DFT results

[DFT (LDA)] Y2Sc3AlN6 (C2/m) (remark: doubtful: the gap is so narrow that the bands may be crossed or inverted): calculated band gap = 0.11 eV